Crystal  Space group  Functional  Result
tetragonal CaNb2Ru3  P4/mmm, #123  DFT-r2SCAN  spin polarization P of the electric current (P < 0 for minority spin) 0.00 %; ω_p,min over all directions 2.29 eV; largest principal value of the plasma frequency tensor 2.43 eV; ρλ 34.3 10⁻¹⁶ Ω m²; ρλ along the best axis 34.1 10⁻¹⁶ Ω m²; ρλ along the worst axis 34.3 10⁻¹⁶ Ω m²
Laves phase KBi2  -  r2SCAN+rVV10  spin polarization P of the electric current (P < 0 for minority spin) 0.00 %; rms group velocity of electrons at the Fermi energy 12.58 10⁵ m/s; ω_p,min over all directions 6.82 eV; ρλ 13.9 10⁻¹⁶ Ω m²; ρλ along the best axis 13.9 10⁻¹⁶ Ω m²; ρλ along the worst axis 13.9 10⁻¹⁶ Ω m²
Ta2V3Ge  P63/mmc  DFT-r2SCAN  spin polarization P of the electric current (P < 0 for minority spin) 0.00 %; ω_p,min over all directions 2.84 eV; largest principal value of the plasma frequency tensor 3.66 eV; ρλ 12.4 10⁻¹⁶ Ω m²; ρλ along the best axis 9.4 10⁻¹⁶ Ω m²; ρλ along the worst axis 14.8 10⁻¹⁶ Ω m²
cubic LiCo2S4  Fd-3m, #227  DFT-r2SCAN  spin polarization P of the electric current (P < 0 for minority spin) 0.00 %; ω_p,min over all directions 2.02 eV; largest principal value of the plasma frequency tensor 2.02 eV; ρλ 21.8 10⁻¹⁶ Ω m²; ρλ along the best axis 21.8 10⁻¹⁶ Ω m²; ρλ along the worst axis 21.8 10⁻¹⁶ Ω m²
orthorhombic ZrRhGe  Pnma, #62  DFT-r2SCAN  spin polarization P of the electric current (P < 0 for minority spin) 0.00 %; ω_p,min over all directions 2.54 eV; largest principal value of the plasma frequency tensor 3.29 eV; ρλ 17.9 10⁻¹⁶ Ω m²; ρλ along the best axis 15.3 10⁻¹⁶ Ω m²; ρλ along the worst axis 24.5 10⁻¹⁶ Ω m²
monoclinic K3Ag2  C2/c, #15  r2SCAN+rVV10  spin polarization P of the electric current (P < 0 for minority spin) 0.00 %; rms group velocity of electrons at the Fermi energy 4.84 10⁵ m/s; ω_p,min over all directions 2.13 eV; ρλ 42.9 10⁻¹⁶ Ω m²; ρλ along the best axis 34.4 10⁻¹⁶ Ω m²; ρλ along the worst axis 52.0 10⁻¹⁶ Ω m²
Mg3Cu4Al2  C2/m  DFT-r2SCAN  spin polarization P of the electric current (P < 0 for minority spin) 0.00 %; ω_p,min over all directions 4.60 eV; largest principal value of the plasma frequency tensor 5.04 eV; ρλ 16.8 10⁻¹⁶ Ω m²; ρλ along the best axis 16.0 10⁻¹⁶ Ω m²; ρλ along the worst axis 17.8 10⁻¹⁶ Ω m²
ScRu2P2  I4/mmm  DFT-r2SCAN  spin polarization P of the electric current (P < 0 for minority spin) 0.00 %; ω_p,min over all directions 3.87 eV; largest principal value of the plasma frequency tensor 5.26 eV; ρλ 15.3 10⁻¹⁶ Ω m²; ρλ along the best axis 11.3 10⁻¹⁶ Ω m²; ρλ along the worst axis 18.5 10⁻¹⁶ Ω m²
orthorhombic Cu2GeTe3  Imm2, #44  DFT-r2SCAN  spin polarization P of the electric current (P < 0 for minority spin) 0.00 %; ω_p,min over all directions 1.14 eV; largest principal value of the plasma frequency tensor 1.80 eV; ρλ 94.3 10⁻¹⁶ Ω m²; ρλ along the best axis 67.9 10⁻¹⁶ Ω m²; ρλ along the worst axis 159.7 10⁻¹⁶ Ω m²
B2 IrAl  Pm-3m, #221  DFT-r2SCAN  spin polarization P of the electric current (P < 0 for minority spin) 0.00 %; ω_p,min over all directions 4.38 eV; largest principal value of the plasma frequency tensor 4.38 eV; ρλ 23.9 10⁻¹⁶ Ω m²; ρλ along the best axis 23.9 10⁻¹⁶ Ω m²; ρλ along the worst axis 23.9 10⁻¹⁶ Ω m²
cubic Sr3Sb4O12  Im-3m, #229  DFT-r2SCAN  spin polarization P of the electric current (P < 0 for minority spin) 0.00 %; ω_p,min over all directions 3.20 eV; largest principal value of the plasma frequency tensor 3.20 eV; ρλ 43.4 10⁻¹⁶ Ω m²; ρλ along the best axis 43.4 10⁻¹⁶ Ω m²; ρλ along the worst axis 43.4 10⁻¹⁶ Ω m²
ZrS  P4/nmm  DFT-r2SCAN  spin polarization P of the electric current (P < 0 for minority spin) 0.00 %; ω_p,min over all directions 2.68 eV; largest principal value of the plasma frequency tensor 6.96 eV; ρλ 9.6 10⁻¹⁶ Ω m²; ρλ along the best axis 7.2 10⁻¹⁶ Ω m²; ρλ along the worst axis 28.4 10⁻¹⁶ Ω m²
orthorhombic ZrTi2N  Cmmm, #65  DFT-r2SCAN  spin polarization P of the electric current (P < 0 for minority spin) 0.00 %; ω_p,min over all directions 2.71 eV; largest principal value of the plasma frequency tensor 4.14 eV; ρλ 18.3 10⁻¹⁶ Ω m²; ρλ along the best axis 13.8 10⁻¹⁶ Ω m²; ρλ along the worst axis 28.4 10⁻¹⁶ Ω m²
tetragonal Sn5SbTe4  I4/m, #87  r2SCAN+rVV10  spin polarization P of the electric current (P < 0 for minority spin) 0.00 %; rms group velocity of electrons at the Fermi energy 6.96 10⁵ m/s; ω_p,min over all directions 3.64 eV; ρλ 25.0 10⁻¹⁶ Ω m²; ρλ along the best axis 19.7 10⁻¹⁶ Ω m²; ρλ along the worst axis 28.8 10⁻¹⁶ Ω m²
tetragonal CaAg6Ge2  P4/mmm, #123  r2SCAN+rVV10  spin polarization P of the electric current (P < 0 for minority spin) 0.00 %; rms group velocity of electrons at the Fermi energy 8.57 10⁵ m/s; ω_p,min over all directions 5.39 eV; ρλ 14.7 10⁻¹⁶ Ω m²; ρλ along the best axis 13.5 10⁻¹⁶ Ω m²; ρλ along the worst axis 15.3 10⁻¹⁶ Ω m²
Pd2In3  P-3m1  DFT-r2SCAN  spin polarization P of the electric current (P < 0 for minority spin) 0.00 %; ω_p,min over all directions 4.75 eV; largest principal value of the plasma frequency tensor 6.19 eV; ρλ 14.9 10⁻¹⁶ Ω m²; ρλ along the best axis 13.3 10⁻¹⁶ Ω m²; ρλ along the worst axis 19.9 10⁻¹⁶ Ω m²